[B3LYP-D4/C-PCM] second intermediate in the aqueous cleavage of the Si-N bond of Si(OH)3-NH2 (a cluster model of silicon nitride) by OH⁻ with N(CH3)4⁺, 3 further explicit waters, etchant at 1 mol/L, its parts already together, associative path; at this point: adduct: Si-N distance (bond to the leaving group) = 2.019 Å
[B3LYP-D4/C-PCM] third transition state in the aqueous cleavage of the Si-N bond of Si(NH2)3-NH2 (a cluster model of silicon nitride) by F⁻, 3 further explicit waters, etchant at 1 mol/L, associative path; at this point: Si-N breaks: Si-N distance (bond to the leaving group) = 2.604 Å, magnitude of the imaginary frequency = 81 cm-1
[B3LYP-D4/C-PCM] the fourth intermediate in the aqueous cleavage of the Si-N bond of Si(CH3)(NH2)2-NHSiH3 (a cluster model of SiCN) by HF, 3 further explicit waters, etchant at 1 mol/L, associative path; at this point: adduct: Si-N distance (bond to the leaving group) = 1.810 Å
[ωB97X-D3(BJ)] the transition state of the gas-phase reaction Si(CH3)3(N(CH3)2) + cyclo[OSiH2OSiH2OSiH2OSiH2] → Si(CH3)3(OSiH2OSiH2OSiH2OSiH2N(CH3)2), singlet path; second reactant: a molecular model of a siloxane ring of four Si; surface modeled: silica: Si-N distance (forming bond) = 1.86 Å, Si-N Mayer bond order (forming bond) = 0.76
[B3LYP-D4/C-PCM] first transition state in the aqueous cleavage of the Si-N bond of SiH3-NHSiH3 (a cluster model of hydrogen-rich nitride or polysilazane) by water, 3 further explicit waters, in pure water, associative path; at this point: Si-O forms and 4 H transfers: Si-N distance (bond to the leaving group) = 1.949 Å, magnitude of the imaginary frequency = 916 cm-1, Si-O distance (forming bond) = 2.047 Å, angle between the forming bond and the bond to the leaving group = 175 degrees
[B3LYP-D4/C-PCM] first transition state in the aqueous cleavage of the Si-N bond of SiF3-N(SiH3)2 (a cluster model of silicon nitride) by two HF, 3 further explicit waters, etchant at 1 mol/L, its parts already together, associative path; at this point: Si-F forms and 2 H transfers: Si-N distance (bond to the leaving group) = 1.685 Å, magnitude of the imaginary frequency = 89 cm-1, Si-F distance (forming bond) = 2.474 Å, angle between the forming bond and the bond to the leaving group = 80 degrees
[B3LYP-D4/C-PCM] fifth transition state in the aqueous cleavage of the Si-N bond of Si(NH2)3-NHSiH3 (a cluster model of silicon nitride) by water (helped by H3PO4), 3 further explicit waters, etchant at 1 mol/L, associative path; at this point: H transfer: Si-N distance (bond to the leaving group) = 1.979 Å, magnitude of the imaginary frequency = 883 cm-1
[B3LYP-D4/C-PCM] first transition state in the aqueous cleavage of the Si-N bond of Si(OH)2-NH in the ring Si(OH)2NH(SiH2NH)2 (a cluster model of silicon nitride) by HF2⁻, 3 further explicit waters, etchant at 1 mol/L, associative path; at this point: Si-F forms: Si-N distance (bond to the leaving group) = 1.832 Å, magnitude of the imaginary frequency = 162 cm-1, Si-F distance (forming bond) = 2.234 Å, angle between the forming bond and the bond to the leaving group = 80 degrees
[B3LYP-D4/C-PCM] the first intermediate in the aqueous cleavage of the Si-N bond of Si(OH)3-NHCH3 (a cluster model of SiCN) by F⁻, 3 further explicit waters, etchant at 1 mol/L, associative path; at this point: adduct: Si-N distance (bond to the leaving group) = 1.751 Å, Si-F distance (new bond) = 1.820 Å, angle between the new bond and the bond to the leaving group = 87 degrees
[B3LYP-D4/C-PCM] the third transition state in the aqueous cleavage of the Si-N bond of Si(NH2)3-NHSi(CH3)3 (a cluster model of SiCN) by water (helped by H3PO4), 3 further explicit waters, etchant at 1 mol/L, associative path; at this point: H transfer: Si-N distance (bond to the leaving group) = 1.716 Å, magnitude of the imaginary frequency = 787 cm-1
[B3LYP-D4/C-PCM] second intermediate that forms as the H₂F₃⁻ ion splits the Si–N bond of an aqueous Si(NH₂)₂F-NHSiH₃ cluster used to model Si3N4, 3 further explicit waters, etchant at 1 mol/L, associative path; at this point: adduct: Si-N distance (bond to the leaving group) = 1.704 Å
[B3LYP-D4/C-PCM] third intermediate in the aqueous cleavage of the Si-N bond of Si(NH2)2(OH)-NHSiH3 (a cluster model of silicon nitride) by acid hydrolysis with H3O⁺, 3 further explicit waters, etchant at 1 mol/L, associative path; at this point: adduct: Si-N distance (bond to the leaving group) = 1.773 Å